DFT results

Within rev-vdW-DF2, HfPdFeGa in I-4m2 (+3.6% shear strain between [001] and [110]) is found to have a magnetic moment of 0.00 μB/atom.
Co2NiGa in P4/mmm (++−− spin pattern) was studied in TM, where its magnetic moment equals 0.00 μB/atom.
HgCoC4N4Se4 in I-4 ((001) plane strained biaxially by +0.8%) was studied in r²SCAN (remark: doubtful: it relaxed to a cell whose proportions differ from the given one's by over 8%), where its magnetic moment equals 0.21 μB/atom.
Within GGA-PBEsol, La3NdTe4Cl4 in Pmm2 is found to have a magnetic moment of 0.25 μB/atom.
LaMnGe in P4/nmm was studied in r²SCAN+SOC, where its magnetic moment equals 1.06 μB/atom.
Within LDA, CrFeIr2 in Pmmm (remark: doubtful) is found to have a magnetic moment of 0.45 μB/atom.
Fe2Pt7 in P-31m was studied in r²SCAN, where its magnetic moment equals 1.03 μB/atom.
Within LDA, CrNbF6 in P4/mmm (FM state) is found to have a magnetic moment of 0.25 μB/atom.
Within GGA-PBEsol, LaNi4Co in Cmmm is found to have a magnetic moment of 0.42 μB/atom.
K2FeSe2 in Ibam was studied in GGA-PBEsol, where its magnetic moment equals 0.80 μB/atom.
Within GGA-PBEsol, ZrScFe7 in Cm is found to have a magnetic moment of 1.44 μB/atom.
Within HISS, Ru2FeAl in Fm-3m ((110) plane strained biaxially by -0.8%) (remark: not the ground state) is found to have a magnetic moment of 1.11 μB/atom.
Within HSE, MnSO4 in C2/c (remark: not the ground state) is found to have a magnetic moment of 0.83 μB/atom.
Within OFR2, Cu3Pt2Ni in P3m1 is found to have a magnetic moment of 0.10 μB/atom.
Within AM05, BaTi2InO6 in Cm (using the BaTi2AlO6 cell parameters) is found to have a magnetic moment of 0.08 μB/atom.
Fe4Pt in I4/m (FM configuration) was studied in GGA-PBEsol, where its magnetic moment equals 2.19 μB/atom.